r²SCAN gives Ta2O5 (Pmmn) a θD^el of 405.8 K.

MACE-MPA-0 (machine-learned potential) gives InGaNAs (Pmm2) (remark: doubtful: it relaxed to a cell whose proportions differ from the given one's by over 8%) a θD^el of 239.5 K.

PET-OMat-S (machine-learned potential) gives In2AsSb (Pmn21) a θD^el of 209.4 K.

GGA-PBEsol predicts that Mg2CdCaTe4 (Cm) has a θD^el of 132.1 K.